Computed values

With r2SCAN+D3(BJ), we obtain for a neutral vacancy on the copper sublattice (VCu) (site 3 of 3) in monoclinic TiCu<sub>3</sub>O<sub>4</sub> (space group P2/m) (32-atom cell, from the pure elements) (remark: doubtful: it includes the strain energy of another functional's geometry) a formation energy E<sub>f</sub> of 1.12 eV.

With PET-OMAD-S (machine-learned potential), we obtain for neutral antisite copper on the aluminum sublattice (CuAl) (site 1 of 3) in orthorhombic La<sub>2</sub>Ir<sub>3</sub>CuAl<sub>4</sub> (space group C222) (30-atom cell, from the pure elements) a formation energy E<sub>f</sub> of 1.30 eV.

With PBEsol+D3, we obtain for a nanosheet of trigonal InGaSeTe (space group P3m1) (3 layers) (remark: doubtful: the smearing may have much effect on the result) an EA of 5.30 eV.

With r2SCAN+rVV10+SOC, we obtain for the (100) facet of orthorhombic Ag<sub>2</sub>SnS<sub>2</sub>Te (space group Cmc2<sub>1</sub>) (12.3 Å film) (remark: doubtful: it includes the strain energy of another functional's geometry) a specific surface energy of 0.30 J m⁻².

With HSE06 hybrid DFT, we obtain for orthorhombic Ba<sub>2</sub>MgAsSb (space group Cmc2<sub>1</sub>) a calculated energy gap of 1.42 eV.

Calculations on a neutral vacancy on the tin sublattice (VSn) in tetragonal In<sub>9</sub>GaSn<sub>2</sub> (space group P4/mmm) (24-atom cell, from the pure elements) with HSE06 hybrid DFT (remark: doubtful: it includes the strain energy of another functional's geometry) yield a formation energy E<sub>f</sub> of 0.12 eV.

Calculations on the (110) facet of tetragonal Zr<sub>2</sub>MnRh (space group P4/mmm) (6.8 Å film) with r2SCAN meta-GGA yield a net magnetization of 0.56 μ_B/atom.

With optB88-vdW, we obtain for monoclinic Ir<sub>2</sub>W<sub>2</sub>PO<sub>9</sub> (space group Cm) (far pair) (remark: doubtful: it includes the strain energy of another functional's geometry) an E(pair) − E(isolated defects) of 0.741 eV.